Simulation summary

Ca₂Pt₃InAl₄ (P4̄m2) | optB88-vdW | density of states within about 0.4 eV of the Fermi level 0.468 states/eV per atom
RuRh8, (100) film, about 8 Å thick ({110} on the underlying cubic axes), with Ni for the outermost Rh | r2SCAN (remark: doubtful) | density of states within about 0.2 eV of the Fermi level 1.187 states/eV per atom